## Na4UMo4O16 (I41/a, No. 88)
DFT (r2SCAN) results
decrease in cell volume on removing the least strongly bound Na atom: 7.2 Å3
net magnetic moment of the cell with one Na atom removed relative to the pristine cell: 0.03 Bohr magnetons